Compound; Symmetry; System; Method; Remark; Result
diamond cubic silicon; Fd-3m, #227; Au(Si) center, q = +1, n_def = 1 × 10²⁰ cm⁻³, no scattering by free carriers; PBEsol (partly with r²SCAN force constants) + T-matrix and Boltzmann transport; "the same calculation in r2SCAN missed its lab check on dopants that give free carriers; rough, as its electronic state depends on the k-points; the force constants are rough; sensitive to a small gap between the defect's levels"; "mean phonon scattering rate at 1 THz due solely to defect-induced IFC changes 61 ns⁻¹; mean phonon scattering rate at 1.5 THz due solely to defect-induced IFC changes 900 ns⁻¹; mean phonon scattering rate at 2 THz due solely to defect-induced IFC changes 130 ns⁻¹; mean phonon scattering rate at 3 THz due solely to defect-induced IFC changes 76 ns⁻¹; mean phonon scattering rate at 4 THz due solely to defect-induced IFC changes 120 ns⁻¹; mean phonon scattering rate at 6 THz due solely to defect-induced IFC changes 110 ns⁻¹"
surface reaction ScCl3(ads) → ScCl2(ads) + Cl(ads) on Al/Sc-terminated Al3Sc(111) with 10.3 Sc adatoms per nm²; -; A = 1.16 nm²; harmonic transition-state theory on r²SCAN+rVV10//rev-vdW-DF2; "the same calculation in rev-vdW-DF2 missed its lab check on clean surfaces' barriers; may be too fast, as any rise to the separated fragments isn't counted"; common logarithm of the reaction probability per molecule striking the surface from the gas at 300 °C 0.0
gas-phase ion-pair formation e⁻ + Hf(OMe)3(SMe) → Hf(OMe)3⁺ + SMe⁻ + e⁻; -; -; B2GP-PLYP-D3(BJ)//ωB97X-D3(BJ); not checked against measurements; reaction threshold energy from thermochemistry at 0 K 8.11 eV
aqueous Si–H oxidation of Si(OH)2F-H with HO2⁻ as the oxidizing agent; -; microsolvated by 3 additional H2O, c(etchant) = 1 mol/L, oxidation in multiple steps; ωB97M-V/SMD//B3LYP-D4; this method missed its lab check; "relative Gibbs energy of the pre-reactive complex (25 °C, separated reactants as zero) -24.4 kJ mol⁻¹; G_rel of the 1st TS (forming Si–O bond, 25 °C, zero at separated reactants) 11.2 kJ mol⁻¹; Gibbs free energy of the intermediate (adduct) relative to the separated reactants at 25 °C -26.1 kJ mol⁻¹; ΔGPC relative to isolated reactants (T = 25 °C) -464.8 kJ mol⁻¹"
(0001) surface of β-Si3N4 with NH2 and NH coverages of 6.0 and 6.0 nm⁻²; -; "F atom (in ClF, which has no bond to the surface; bonded to Cl; accepting an H bond from N) of reacted ClF3 (split into ClF2 (with no bond to the surface) and F (on N)), adsorbed at an areal density of 0.67/nm²"; r²SCAN ΔSCF on r²SCAN+rVV10 geometries; "its lab check passed, but had no case like this; other products may be lower; less sure, as electrons probably drifted into a level that the hole pulls down"; F 1s binding energy (referenced to the vacuum level of the adsorbate-free surface, calibrated to one measured line) 688.48 eV
SiH2Br(a) → SiHBr(a) + H(a) on the Mo(110) facet; -; -; r²SCAN+rVV10//rev-vdW-DF2; not checked against measurements; energy of reaction with all species adsorbed separately -0.49 eV
gas-phase reaction SiI3OCH(CH2N(CH3)2)(CH3) → SiIOCH(CH2N(CH3)2)(CH3) + I2; -; -; r²SCAN+rVV10//PBE0-D3(BJ); not checked against measurements; reaction enthalpy at 298 K 224.6 kJ mol⁻¹
ordered Ga0.125Al0.875N; Cm, #8; O(i) center, atomically ordered alloy; DD-RSH-CAM; "a lower state may be missing; this method missed its lab check"; "ε(+/0) − Ev 1.74 eV; Ec − ε(+/0) 4.25 eV; ε(0/2-) − Ev 3.80 eV; Ec − ε(0/2-) 2.18 eV"
amorphous In-Ga-Zn-O (In:Ga:Zn = 1:3:6); -; O atom (bonded to 1 In, 1 Ga and 1 Zn at 1.82 to 2.09 Å), non-defective cell, melt-quench realization 4; r²SCAN with semicore states; "such values missed their lab check; a learned potential made the glass"; ¹⁷O quadrupolar coupling constant C_Q 4.87 MHz
HF attack on a Si(OH)3-OSiH3 cluster representing SiO2 with Si–O bond rupture in aqueous medium; -; 1 M etchant, 3 more waters treated explicitly, associative channel; ωB97M-V/SMD//B3LYP-D4; this method missed its lab check; electronic energy ΔE of the product complex referenced to the free reactants -50.3 kJ mol⁻¹
wurtzite-type Al0.67Sc0.33N with indium substituted on 8.33% of the cation sites; -; σ = 0, single SQS configuration, Al28Sc16In4N48; PBEsol; the same calculation in r2SCAN+rVV10 missed its lab check; "high-frequency relative permittivity ε∞ perpendicular to c 5.59; high-frequency dielectric constant parallel to the c axis 5.93"
chd adsorbed on Al-terminated γ-TiAl(110); -; chd: 1,3-cyclohexadiene; rev-vdW-DF2; this method missed its lab check on binding energies; "harmonic free energy of adsorption at 10 Pa and 200 °C 0.54 eV; harmonic free energy of adsorption at 10 Pa and 300 °C 0.77 eV; harmonic free energy of adsorption at 10 Pa and 400 °C 1.00 eV"
amorphous In-Ga-Zn-O (In:Ga:Zn = 3:2:1); -; "O atom (neighbours Ga at 1.85 Å (which has 4 O), Ga at 1.90 Å (3 O), Zn at 1.91 Å (3 O); 2.63 Å from the defect) at an O vacancy holding one H (charge 0; as H on metal; the missing O was bonded to 1 Ga and 3 Zn; nearest metals Zn at 1.7 Å, Ga at 1.8 Å, Zn at 2.0 Å, In at 3.2 Å and Ga at 3.5 Å)"; LAK on r²SCAN geometries; "not checked against measurements; a learned potential made the glass; this form is never the stable one in HSE06"; "¹⁷O isotropic hfcc -45.0 MHz; ¹⁷O HFC tensor principal value of least magnitude -33.7 MHz; intermediate-magnitude ¹⁷O A-tensor principal component -33.8 MHz; ¹⁷O hyperfine coupling Azz (largest-magnitude principal value) -67.6 MHz"
SiH3SiHSiH3(ads) → SiH3SiH(ads) + SiH3(ads) on C54-phase TiSi2(111) with Si termination; -; -; RPBE//rev-vdW-DF2; the saddle has no imaginary mode on a rigid slab; activation barrier relative to the adsorbed reactant 0.55 eV
diamond-cubic Ge; Fd-3m; interstitial Li, at the measured lattice, charge +1, atom: Ge with 4 Ge at 2.44 to 2.50 Å and 1 Li at 2.53 Å, 2.5 Å from the defect; r²SCAN; -; "ground-state Bader charge of Ge -0.14 e; Bader charge difference Δq of Ge (defective minus pristine crystal) -0.14 e"
gaseous SnMe3Cl; -; name: chlorotrimethyltin; ωB97M-V without VV10//ωB97X-D3(BJ); -; net dipole moment 3.31 D
amorphous In-Zn oxide (In:Zn = 1:1); -; "O atom (bonded to 4 In; 2.99 Å from the defect) at an O vacancy holding one H (charge +1; as H on metal; the missing O was bonded to 4 In; nearest metals In at 2.1 Å, In at 2.1 Å, In at 2.4 Å, In at 2.5 Å and In at 3.6 Å)"; r²SCAN; "not checked against measurements; a learned potential made the glass; without the cell's charged background, about 0.2 eV higher per unit of positive charge; with the core hole its sign may differ"; "initial-state ΔBE(O 1s) vs. the O mean in the defect-free film -0.02 eV; initial-state oxygen 1s core-electron binding energy minus that of the same atom without the defect 0.09 eV"
aqueous conversion of [Cu(C2H7NO)(H2O)4]²⁺ (octahedral, doublet, ligand bound by 1 alcohol OH and 1 amine N, protonated at coordinated alcohol O) to [Cu(C2H7NO)(H2O)4]²⁺ (square pyramidal, doublet, ligand bound by 1 amine N, protonated at alcohol O); -; ligand, in any protonation state: ethanolamine; ωB97M-V/SMD//B3LYP-D4 with no outer waters; not checked against measurements; standard-state Gibbs free energy change (25 °C) 29.4 kJ mol⁻¹
amorphous In-Ga-Zn oxide (In:Ga:Zn = 2:1:1); -; "In atom (bonded to 6 O; to 5 O without the defect; 3.85 Å from the defect) at interstitial H (charge -1; as H on metal; nearest metals Zn at 1.6 Å, In at 1.8 Å, In at 3.2 Å, In at 3.4 Å and Ga at 3.5 Å)"; HSE06 on r²SCAN geometries; "such values missed their lab check, which had only other elements; a learned potential made the glass; usually not the lowest form at this charge; includes a lasting rearrangement of the glass"; ¹¹⁵In C_Q 179 MHz
TaAs (tantalum arsenide); I41md, #109; isolated [100] nanowire with a diameter of 0.62 nm, made, 6-atom Ta3As3 repeat unit; RPBE on rescaled r²SCAN geometries; -; N(EF) 0.783 states/(eV atom)
dissociation of adsorbed CH2CH into adsorbed CH2 and CH on Si-terminated ZrSi2(021) (lattice parameters c < a < b); -; -; rev-vdW-DF2; this method missed its lab check; activation barrier relative to the adsorbed reactant 0.94 eV
4H-SiC; P63mc; Ba on Si's site, 4H polytype, quasi-cubic (k) Si site, charge -2, no free-carrier scattering, 1e20 defects/cm³, averaged over directions; r²SCAN + T-matrix and Boltzmann transport; "this method missed its lab check on dopants that give free carriers; the defect's scattering is probably a little low"; "lattice thermal conductivity κL at room temperature for a boundary mean free path of 20 nm 23.4 W/(m·K); lattice thermal conductivity κL at room temperature for a boundary mean free path of 100 nm 47.1 W/(m·K); lattice thermal conductivity κL at room temperature for a boundary mean free path of 1000 nm 71.2 W/(m·K)"
S at the hcp Ru Σ7 (21-30)[0001] symmetric tilt GB; -; one segregated atom for every 0.61 nm² of boundary; PBEsol; the same calculation in r2SCAN missed its lab check; solute binding energy at the most stable site relative to a substitutional site in bulk Ru, negative if bound -2.41 eV
dipolar dissociation (DD) channel e⁻ + InH(NH2)2 → [NH2]⁻ + [InH(NH2)]⁺ + e⁻ (gas phase); -; -; PBE0-D3(BJ)//ωB97X-D3(BJ); "not checked against measurements; a structure keeps a stray imaginary mode"; reaction threshold energy from thermochemistry at 0 K 9.13 eV